First-principles data

1. Ag5LaS4 (C2/m): r2SCAN meta-GGA calculated electronic band gap 0.5 eV
2. Ba4FeRh2O9 (P321): HSE06 hybrid DFT calculated electronic band gap 1.4 eV